Calculated properties

With r2SCAN, we obtain for Ba6Pt3Bi (P21/m, #11) an electron occupation of the 5p subshell per barium atom of 6.0, a centre of gravity of the occupied Ba 5p states with respect to the Fermi energy of -14.07 eV, an electron occupation of the 5d subshell per platinum atom of 9.6, a centre of gravity of the occupied Pt 5d states with respect to the Fermi energy of -2.79 eV, an electron occupation of the 6s subshell per bismuth atom of 1.9 and a centre of gravity of the occupied Bi 6s states with respect to the Fermi energy of -10.08 eV.
Calculations on Mg6Sn2Si (Immm) with r2SCAN yield a Bader partial charge averaged over Mg sites of 1.53 e, a Bader partial charge averaged over Sn sites of -3.02 e and a Bader partial charge averaged over Si sites of -3.14 e.
Calculations on Ca6In2ON (Fm-3m, #225) with r2SCAN yield a color coordinate L* of 55, an a* of -2, a b* of -3 and a C* of 4.
Calculations on C8H7CuIN3 (P-1, #2) with r²SCAN+rVV10 yield a pressure coefficient of the band gap dE_g/dP of -43.7 meV/GPa, a calculated band gap volume deformation potential of 0.66 eV, a calculated direct-gap volume deformation potential aV of 0.31 eV and a bulk modulus B of 15.1 GPa.
Calculations on NdCuO2 (R-3m) with r2SCAN yield an absolute value of the nuclear quadrupole coupling constant of oxygen of 3.02 MHz and a highest zero-field quadrupole resonance frequency of the O nuclei of 0.907 MHz.
Calculations on Zr3Ru2Cu (P4/mmm, #123) with r2SCAN yield a Fermi-level DOS projected onto Zr 4d orbitals (per eV per Zr atom) of 0.65, a Fermi-level DOS projected onto Ru 4d orbitals (per eV per Ru atom) of 0.25 and a Fermi-level DOS projected onto Cu 3d orbitals (per eV per Cu atom) of 0.19.
Calculations on Cu5ZnGe (Cmmm, #65) with r2SCAN yield an unscreened Drude plasma energy of 6.58 eV, a smallest principal value of unscreened ħω_p of 6.08 eV, a lowest bulk plasmon energy of 13.50 eV, a localised surface plasmon Q factor (−ε1/ε2) for 633 nm light of 1.4, an opaque-surface solar absorptance α_sol of 26 % and a daylight transmission at 10 nm thickness of 36 %.
Calculations on KTl2AsCl6 (R-3, #148) with r²SCAN+rVV10 yield a distance between the nearest arsenic and chlorine atoms of 2.50 Å, a distance between the nearest potassium and chlorine atoms of 3.02 Å and a distance between the nearest thallium and chlorine atoms of 3.21 Å.
Calculations on CuClF (Pmmn) with r²SCAN+rVV10 yield an electron effective mass of 18.00 m_0.
Calculations on K2Cu2CrTe4 (C2/m) with r²SCAN+rVV10 yield an electron occupation of the 3p subshell per potassium atom of 6.0, a centre of gravity of the occupied K 3p states with respect to the Fermi energy of -14.42 eV, an electron occupation of the 3d subshell per copper atom of 9.8, a centre of gravity of the occupied Cu 3d states with respect to the Fermi energy of -2.48 eV, an electron occupation of the 3d subshell per chromium atom of 4.8 and a centre of gravity of the occupied Cr 3d states with respect to the Fermi energy of -2.10 eV.
Calculations on LaRh3Pd2 (P6/mmm, #191) with r2SCAN yield a color coordinate L* of 84, an a* of 0.00, a b* of 4 and a C* of 4.
Calculations on Ca2BiMnO6 (C2/m, #12) with r²SCAN+U yield a formation energy relative to the convex hull of 80 meV atom⁻¹, a volumetric mass density of 5.80 g/cc and a DFT+SOC formation energy of -2.206 eV/atom.
With r2SCAN, we obtain for ScGaAl2 (P4/mmm, #123) a dNN(Al–Al) of 2.87 Å and a distance between the nearest scandium and gallium atoms of 2.87 Å.
Calculations on Mg2RhAu4 (I4/mmm) with r2SCAN yield an average Bader volume of Mg of 5.9 Å3, an average Bader volume of Rh of 19.2 Å3 and an average Bader volume of Au of 23.8 Å3.
With r2SCAN, we obtain for Ni2CuAl (Fm-3m) a reflectance at 450 nm of 50 %, a reflectance at 550 nm of 56 %, a reflectance at 633 nm of 60 % and a reflectance at 650 nm of 60 %.
Calculations on NpB12H12 (P1, #1) with r2SCAN yield a formation energy per atom of -0.3 eV/atom.